First-principles data

r2SCAN+D4 run on α-MgCl2, isolated sheet, 2 layers finished: ionization potential (IP) = 8.59 eV
PBE+D3(BJ) run on rhombohedral Sb2Se3, isolated sheet, 2 layers finished: calculated band gap E_g = 0.27 eV; vs lab value: bulk Sb2Se3 (phase not stated): band gap 1.2 eV (direct, approximate value)
rev-vdW-DF2 run on ordered SnSe0.5Te0.5 (space group P21/m), isolated sheet, 1 layer finished: ionization potential (IP) = 4.38 eV
DFT-PBEsol run on Ag6Pb6Au2BiSb (space group Amm2) finished: density = 11.41 g/cm^3, ⟨d_NN⟩ = 2.923 Å, lattice parameter along the a axis = 8.889 Å, lattice constant b = 9.230 Å, c lattice constant = 9.276 Å, avg. distance from Sb to its 6 NNs = 3.206 Å
HSE06+D3(BJ) run on (100) ordered Zr0.5Ti0.5O2 surface (space group Pmn21), 3.9 Å film finished: ionization potential (IP) = 8.66 eV
DFT-PBEsol run on ordered Si0.75Ge0.25 (space group P-4m2) finished: lattice parameter along the a axis = 3.887 Å, c lattice constant = 5.496 Å
DFT-PBEsol run on La2Pd4CdPb (space group P-3m1), (10-10) surface, 12.1 Å film finished: density of states N(E) averaged over approximately E_F ± 0.2 eV = 0.599 states/eV per atom
rev-vdW-DF2 run on ordered WSe1.5Te0.5 (space group P3m1), neutral Se vacancy defect (VSe) (site 3 of 3), 24-atom cell, from the pure elements finished: defect formation energy = 3.37 eV
DFT-PBEsol run on Li3NbS4 (space group P-43m) finished: lattice parameter along the a axis = 6.011 Å, density = 1.850 g/cm^3, ⟨d_NN⟩ = 2.357 Å, avg. distance from Li to its 4 NNs = 2.511 Å; vs lab value: Li3NbS4 (rock salt): density 2.92 g/cm³ (powder, mechanochemically prepared, may contain amorphous phase, gas pycnometry)
r2SCAN+D3(BJ)-ATM+SOC run on BaGa2 (space group P4/nmm), Sn substitutional on Ga (SnGa) (site 2 of 2), 1 in 16 finished: density of states N(E) averaged over approximately E_F ± 0.4 eV = 0.261 states/eV per atom
MACE-MPA-0 (machine-learned potential) run on Nb4NiSi (space group P4/mcc), Pt substituting for Ni, 1 in 4 finished: energy of substitution = -0.57 eV
DFT (LDA) run on (100) TaW surface (space group Cmmm), 8.0 Å film finished: density of states N(E) averaged over approximately E_F ± 0.2 eV = 0.939 states/eV per atom
DFT-PBE run on SiC3 (space group P-4m2) finished: ω_max(Γ) of the simulation cell = 1039 cm^-1
DFT-PBEsol run on (001) Ga2Al2SiO8 surface (space group C2/m), 22.5 Å film finished: calculated band gap E_g = 1.59 eV
DFT (LDA) run on Sb2Ga2Se4TeS (space group Pm) (remark: doubtful: it includes the strain energy of another functional's geometry) finished: E_mix (ref. SbGaSe2Te and SbGaSe2S, both Pm) = 5.337 meV atom⁻¹
PET-MAD-S 1.6+D3(BJ) (machine-learned potential) run on (100) HfGeO4 surface (space group I-4m2), 7.7 Å film finished: surface energy γ = 1.15 J m⁻²